| compound | space group | system | functional | remark | result |
|---|---|---|---|---|---|
| silver gallium aluminum oxide Ag$_{2}$GaAlO$_{4}$ | #82 | free carriers (electrons) | r2SCAN with spin–orbit coupling | The undoped crystal's own electrons and holes change the coefficient by 10 μV/K or more up to 10¹⁸ per cm³ at 900 K, and the second set's often at heavier doping and lower temperature too. Those values hang on the gap, and on giving electrons and holes the same relaxation time. r2SCAN usually makes a gap too narrow. HSE06 gives these bands a gap of 1.95 eV | thermopower at 900 K for a doping level of 1e+18 cm⁻³ -375 μV/K; thermopower at 900 K for a doping level of 1e+19 cm⁻³ -288 μV/K; thermopower at 900 K for a doping level of 1e+20 cm⁻³ -122 μV/K |
| Fe$_{6}$OF$_{11}$ | #8 | - | r2SCAN+U and HSE06 | - | low-frequency dielectric constant 7.5 |
| bismuth indium selenide BiInSe$_{2}$ | #12 | - | r2SCAN+rVV10 | - | computed band-gap energy 0.00 eV |
| V4Co5Sb5 | I-4 | at 300 K | DFT-r2SCAN | - | cubic anharmonic force as a percentage of the harmonic force at classical thermal displacements 13; percent of heat-carrying phonon scattering due to four-phonon processes 3; coherence contribution to lattice thermal conductivity in percent 1 |
| TcC3O3Cl | I-43m | - | r2SCAN+rVV10 | - | √⟨u²⟩ per Cartesian component for Tc at 298 K 0.128 Å; √⟨u²⟩ per Cartesian component for C at 298 K 0.148 Å; √⟨u²⟩ per Cartesian component for O at 298 K 0.189 Å; √⟨u²⟩ per Cartesian component for Cl at 298 K 0.135 Å |
| AlCrSbO₆ | P4₂nm, #102 | - | r2SCAN+U | - | energy above the convex hull 21 meV atom⁻¹; density 5.50 g/cm3; heat of formation with spin-orbit effects included -2.276 eV/atom |
| SrMgS$_{2}$O$_{8}$ | #148 | - | DFT-r2SCAN | - | c$_{v}$ at 298 K 0.639 J g⁻¹ K⁻¹ |
| Cs3TaS4 | Pnma | - | r2SCAN+rVV10 | - | √⟨u²⟩ per Cartesian component for Cs at 298 K 0.179 Å; √⟨u²⟩ per Cartesian component for Ta at 298 K 0.135 Å; √⟨u²⟩ per Cartesian component for S at 298 K 0.171 Å |
| calcium magnesium nitride Ca$_{2}$MgN$_{2}$ | #14 | - | DFT-r2SCAN | - | energy above the convex hull 61 meV atom⁻¹; cohesive energy E$_{c}$ 4.00 eV/atom; density 2.81 g/cm3 |
| La-Ni compound LaNi | #63 | - | DFT-r2SCAN | - | mean onsite force constant of the lanthanum atoms 61 N/m; mean onsite force constant of the nickel atoms 35 N/m |
| Ca$_{2}$VO$_{7}$As | #8 | - | DFT-r2SCAN | - | Fröhlich polaron coupling constant for holes 5.52; mean polar LO phonon energy 63 meV |
| CsCl-type ruthenium monoaluminide | - | - | DFT-r2SCAN | - | superconducting energy gap 0.038 meV; London penetration length 29 nm; ξ 2600 nm; electronic specific heat coefficient γ including electron-phonon enhancement 5.0 mJ/(K² mol of formula units); D(E$_{F}$) including both spins 0.77 per eV per atom; intraband plasma frequency Ω$_{p}$ 8.0 eV |
| manganese vanadium oxide MnV$_{3}$O$_{8}$ | #8 | - | r2SCAN+U | - | average phonon frequency ⟨ω⟩ 384 1/cm; θ$_{D}$ (from mean phonon frequency) 736 K; width of the widest forbidden frequency range between phonon bands 127 1/cm; E$_{ZPE}$ 71.4 meV atom⁻¹; c$_{v}$ at 298 K 0.664 J g⁻¹ K⁻¹ |
| Tm-Pd-Sn compound TmPdSn | #189 | - | DFT-r2SCAN | - | temperature coefficient of resistance (TCR) at 300 K 0.34 % per K; resistivity ρ at T = 77 K 7.8 μΩ·cm; 8 nm wire resistivity at 300 K along the best of three axes 33 μΩ·cm; current-weighted electron mean free path at 300 K 7.3 nm; Drude scattering time τ at 300 K 12 fs; electronic thermal conductivity from the Wiedemann–Franz law at 300 K 19 W/m-K |
| AlAg$_{2}$SbS$_{4}$ | #1 | - | DFT-r2SCAN | signs depend on the cell's orientation | d$_{13}$ (SHG) 6.92 pm/V; d$_{23}$ (SHG) -6.10 pm/V; d$_{33}$ (SHG) -3.29 pm/V; d$_{31}$ (SHG) -3.28 pm/V |
| calcium germanide CaGe$_{3}$ | #139 | - | DFT-r2SCAN | - | maximum phonon energy 28 meV |
| BaSrCaSeO6 | F-43m | - | DFT-r2SCAN | signs depend on the cell's orientation | d$_{14}$ (SHG) -0.53 pm/V |
| strontium bismuth oxide Sr$_{2}$Bi$_{2}$O$_{5}$ | #62 | hole-type charge carriers | r2SCAN with spin–orbit coupling | - | thermopower at 600 K for a doping level of 1e+18 cm⁻³ 724 μV/K; thermopower at 600 K for a doping level of 1e+19 cm⁻³ 525 μV/K; thermopower at 600 K for a doping level of 1e+20 cm⁻³ 328 μV/K; thermopower at 600 K for a doping level of 1e+21 cm⁻³ 146 μV/K |
| strontium chromium molybdenum oxide Sr$_{4}$CrMoO$_{8}$ | #12 | - | r2SCAN+U | - | mean onsite force constant of the strontium atoms 115 N/m; mean onsite force constant of the chromium atoms 367 N/m; mean onsite force constant of the molybdenum atoms 556 N/m; mean onsite force constant of the oxygen atoms 177 N/m |
| Ge2SeS | R3m | electrons | HSE06 with spin–orbit coupling | - | maximum S²σ/τ at 300 K 16 ×10¹⁰ W/(m K² s); maximum S²σ/τ at 600 K 41 ×10¹⁰ W/(m K² s); maximum S²σ/τ at 900 K 70 ×10¹⁰ W/(m K² s) |
| zirconium selenide Zr$_{2}$Se | #58 | - | DFT-r2SCAN | - | highest phonon frequency ω$_{max}$ 249 1/cm; average phonon frequency ⟨ω⟩ 166 1/cm; θ$_{D}$ (from mean phonon frequency) 318 K; width of the widest forbidden frequency range between phonon bands 0 1/cm; E$_{ZPE}$ 30.8 meV atom⁻¹; c$_{v}$ at 298 K 0.270 J g⁻¹ K⁻¹ |
| chalcopyrite SnBeN$_{2}$ | - | - | DFT-r2SCAN | - | electron–LO-phonon coupling constant α$_{e}$ 0.454; electron polaron binding energy 40 meV; polaron mass for electrons 0.23 m0; Fröhlich polaron coupling constant for holes 0.929; hole polaron binding energy 82 meV; mean polar LO phonon energy 87 meV |
| ytterbium(III) phosphate | #141 | T/K = 600 | DFT-r2SCAN | - | frequency at which the normalised accumulated lattice thermal conductivity reaches 50% 70 1/cm; frequency at which the normalised accumulated lattice thermal conductivity reaches 90% 181 1/cm |
| La2OSeF2 | P63/m | at 600 K | DFT-r2SCAN | - | frequency at 50% cumulative lattice thermal conductivity for 100 nm grains 59 1/cm; frequency at 90% cumulative lattice thermal conductivity for 100 nm grains 137 1/cm |